## Mo15S19 [P63/m, #176]
r2SCAN results
remark: the magnetic order is undecided
net spin moment: 0.0 μ_B/atom

## Ba2La2Co4O11 [Pmmm, #47]
r²SCAN+U results
net spin moment: 0.0 μ_B/atom

## Ca2GeSiN4 [I-42m, #121]
r2SCAN results
net spin moment: 0.0 μ_B/atom

## As4S4 [C2/c, #15]
r²SCAN+D4 results
net spin moment: 0.0 μ_B/atom

## D019 Mn3Sn
r2SCAN results
net spin moment: 0.0 μ_B/atom

## Ca2SbH [P4/nmm, #129]
r2SCAN results
net spin moment: 0.0 μ_B/atom

## Ag2HgGeSe4 [I-4, #82]
r²SCAN+rVV10 results
net spin moment: 0.0 μ_B/atom

## rock-salt SrO [Fm-3m]
r²SCANh results
net spin moment: 0.0 μ_B/atom

## W3Fe [P4/mmm, #123]
r2SCAN results
remark: the magnetic order is undecided
net spin moment: 0.7 μ_B/atom

## HfWN2 [Pnma, #62]
r2SCAN results
net spin moment: 0.0 μ_B/atom

## AgGaSeS [Cc, #9]
r2SCAN results
net spin moment: 0.0 μ_B/atom

## FeB-type LaSi
r2SCAN results
net spin moment: 0.0 μ_B/atom

## MnFe2Co3 [P-3m1, #164]
r2SCAN results
net spin moment: 2.3 μ_B/atom

## CaH4As2O8 [P-1, #2]
r2SCAN results
net spin moment: 0.0 μ_B/atom

## LiAgF3 [Cmmm, #65]
r2SCAN results
net spin moment: 0.0 μ_B/atom

## Li2AgP [P63/mmc, #194]
r2SCAN results
net spin moment: 0.0 μ_B/atom

## Cs3Fe2F9 [P63/mmc]
r²SCAN+U results
remark: the magnetic order is undecided
net spin moment: 0.0 μ_B/atom

## Zn3Te2S [P3m1, #156]
r²SCAN+rVV10 results
net spin moment: 0.0 μ_B/atom

## Hf2Te3 [R-3, #148]
vdW-DF-cx results
net spin moment: 0.0 μ_B/atom

## GeTe2 [P-3m1, #164]
r²SCAN+rVV10 results
net spin moment: 0.0 μ_B/atom

## Sm2PdO4 [Cmce]
r2SCAN results
remark: 4f moments left out
net spin moment: 0.0 μ_B/atom

## YAlC [Cmcm, #63]
optB86b-vdW results
net spin moment: 0.0 μ_B/atom

## Sr4As2O [I4/mmm, #139]
r²SCAN+rVV10 results
net spin moment: 0.0 μ_B/atom

## CaMn6Sn6 [P6/mmm, #191]
r2SCAN results
net spin moment: 0.0 μ_B/atom